formula  space group  theory  result
TiNbBe4 intermetallic  F-43m, no. 216  r²SCAN  E_form -0.21 eV/atom
NaZn2GaSe4 (sodium zinc gallium selenide)  I-4, no. 82  HSE  calculated band-gap energy 2.15 eV
Cs2Pd2Cd intermetallic  R-3m, no. 166  r2SCAN+rVV10  mass per unit volume 4.80 g/cm^3; E_hull (compound itself excluded from the hull) 43 meV/atom; cohesive energy 2.54 eV/atom; electronic density of states at the Fermi level N(EF) 0.35 per eV per atom
BiSiTe3  P-31m  optB86b-vdW  E_form -0.16 eV/atom